Compound  Case  Functional  Remark  ΔrE for separately adsorbed species [eV]
the reaction CO2* → CO* + O* on Rh(211) precovered with 7.5 O per nm²  1.07 nm² cell  optB88-vdW//rev-vdW-DF2  not checked against measurements  0.55